Simulation summary

Q: What does TM give for hexagonal YPdIn (space group P$\bar{6}$2m)?
A: The volume is 21.4 Å^3/atom.

Task: estimate the HSE result for Rb2CrBr4 (space group I4/mmm) (remark: doubtful).
Answer: calculated electronic band gap 0.67 eV

Q: What does MACE-MPA-0+D3(BJ) (machine-learned potential) give for tetragonal CeNI (space group P4/nmm) (remark: without LO-TO splitting)?
A: The top zone-centre optical mode is 481 1/cm.

Q: What does GGA-PBEsol give for cubic TaAlF$_6$ (space group Fm$\bar{3}$m) (remark: doubtful)?
A: The electron effective mass m* is 3.53 mₑ.

Task: estimate the HSE result for CdSnZn2Te4 (space group I-4).
Answer: volume 34.4 Å^3/atom

Q: What does r²SCAN give for half-Heusler ZrRhBi ((001) in-plane biaxial strain of -1%) (remark: without LO-TO splitting)?
A: The top zone-centre optical mode is 197 1/cm.

Q: What does r²SCAN give for rhombohedral YZrN$_2$ (space group R$\bar{3}$m)?
A: The phonon contribution to the basal-plane electrical resistivity at 300 K is 14.41 μΩ cm, the phonon-induced electrical resistivity in the c direction at 300 K is 13.00 μΩ cm, the total EPC strength λ is 0.466 and the electronic mean free path at T = 300 K is 8.883 nm.

Task: estimate the LDA result for tetragonal K$_2$TeBr$_4$I$_2$ (space group I4/m).
Answer: hole conductivity effective mass (directional harmonic mean) 1.057 mₑ

Task: estimate the GGA-PBEsol result for orthorhombic Pd$_9$AlIn$_2$ (space group Immm) ((001) in-plane biaxial strain of +2.4%).
Answer: calculated electronic band gap 0.00 eV

Q: What does PET-OMAD-S (machine-learned potential) give for Ca2LaSe3 (space group Immm)?
A: The modulus of rigidity (Hill average) is 28.11 GPa, the VRH Young's modulus is 72.13 GPa, the Poisson's ratio (Hill) is 0.283, the isotropic aggregate V$_P$ is 4.369 km s⁻¹, the transverse acoustic velocity v$_T$ in polycrystalline form is 2.405 km s⁻¹ and the elastic Debye temperature θ$_D$ is 269.5 K.

Q: What does LDA (VWN) give for tetragonal TaNb$_5$Ir$_2$ (space group I4/mmm)?
A: The near-Fermi-level density of states (DOS, window half-width ≈ 0.2 eV) is 0.844 states/eV per atom.

Task: estimate the SevenNet-0 (machine-learned potential) result for La4O4TeS (space group Cmmm) (remark: without LO-TO splitting).
Answer: top zone-centre optical mode 483 1/cm

Task: estimate the r²SCAN result for orthorhombic Ga$_2$NSb (space group Pmc2$_1$) ([100] axis strained by +2.4%, remaining dimensions unchanged) (remark: without LO-TO splitting).
Answer: top zone-centre optical mode 557 1/cm

Q: What does HSE give for SrAgRhH6 (space group F-43m)?
A: The calculated electronic band gap is 3.70 eV.

Q: What does PET-OMAD-S (machine-learned potential) give for NaTlCdTe2 (space group C2/m) (remark: without LO-TO splitting)?
A: The top zone-centre optical mode is 168 1/cm.

Task: estimate the SevenNet-l3i5 (machine-learned potential) result for ScHfN (space group P-6m2) (remark: without LO-TO splitting).
Answer: top zone-centre optical mode 408 1/cm

Q: What does WC give for hexagonal LiO (space group P63/mmc) (-0.5% uniaxial strain along [11-20])?
A: The strain energy is 0.091 meV per atom and the axial stress under uniaxial loading (tensile positive) is -0.701 GPa.

Task: estimate the HSE06+D3(BJ) result for monoclinic Ti$_2$Pt$_2$S$_3$Se$_5$ (space group Pm) ([001] axis strained uniaxially by +1.5%).
Answer: volume 19.7 Å^3/atom

Q: What does PET-MAD-S 1.6 (machine-learned potential) give for hexagonal Mo$_3$WTe$_8$ (space group P$\bar{6}$m2) (remark: doubtful: it includes the strain energy of another functional's geometry)?
A: The formation energy referenced to the P$\bar{6}$m2 phases of MoTe$_2$ and WTe$_2$ is 2.404 meV per atom.

Q: What does SCAN+rVV10 give for cubic Cu$_2$O (space group Pn$\bar{3}$m) ((111) in-plane biaxial strain of -1.5%)?
A: The strain energy is 0.634 meV per atom and the mean in-plane stress (negative in compression) is 0.017 GPa.

Task: estimate the r2SCAN+rVV10 result for trigonal CoNiW$_2$As$_4$ (space group P$\bar{3}$m1).
Answer: near-Fermi-level density of states (DOS, window half-width ≈ 0.2 eV) 0.345 states/eV per atom

Task: estimate the GGA-PBEsol result for monoclinic CsNaZnO$_2$ (space group C2/c).
Answer: volume 16.4 Å^3/atom

Q: What does GGA-PBEsol give for tetragonal PdNi$_2$Zn (space group P4/mmm) (remark: doubtful)?
A: The mean Fermi velocity ⟨v$_F$⟩ is 2.813 10⁵ m/s.

Q: What does HSE give for rhombohedral Si$_4$GeSn$_3$ (space group R3m) (remark: without LO-TO splitting)?
A: The top zone-centre optical mode is 462 1/cm.

Task: estimate the LDA (VWN) result for hcp Fe (space group P6$_3$/mmc).
Answer: near-Fermi-level density of states (DOS, window half-width ≈ 0.2 eV) 1.190 states/eV per atom and mean Fermi velocity ⟨v$_F$⟩ 3.795 10⁵ m/s

Task: estimate the LDA result for monoclinic Al$_2$In$_2$NP$_2$As (space group Pm).
Answer: volume 20.0 Å^3/atom

Q: What does r²SCAN give for monoclinic Zr$_2$PtSe$_3$STe$_2$ (space group Cm)?
A: The calculated electronic band gap is 0.30 eV.

Task: estimate the r2SCAN+rVV10 result for rhombohedral ZnCd$_4$S$_2$Se$_3$ (space group R3m) ((0001) in-plane biaxial strain of -1%).
Answer: strain energy 1.453 meV per atom and mean in-plane stress (negative in compression) -0.911 GPa

Q: What does GGA-PBEsol give for trigonal Ga$_2$Al$_2$PSb$_3$ (space group P3m1)?
A: The minimum optical phonon frequency ω$_{min}$ at the Γ point (imaginary modes negative) is 36.78 1/cm, the average lattice thermal conductivity at 300 K is 16.17 W/m-K, the in-plane (⊥ c) lattice thermal conductivity at 300 K is 18.77 W/m-K and the orientation-averaged phonon thermal conductivity at 300 K for isotopically pure material is 16.43 W/m-K.

Task: estimate the HSE result for rhombohedral Ba$_2$AgCu (space group R3m) (ε$_{biax}$ = -3% in the (11$\bar{2}$0) plane, all other strains zero).
Answer: near-Fermi-level density of states (DOS, window half-width ≈ 0.2 eV) 0.602 states/eV per atom, mean Fermi velocity ⟨v$_F$⟩ 4.266 10⁵ m/s, strain energy 8.451 meV per atom and mean in-plane stress (negative in compression) -1.203 GPa

Q: What does HSE give for MgPt2Zn3 (space group P6/mmm) (remark: without LO-TO splitting)?
A: The top zone-centre optical mode is 285 1/cm.

Task: estimate the SevenNet-0 (machine-learned potential) result for Zr4AgAu3Zn4 (space group Imm2).
Answer: heat of formation -0.39 eV per atom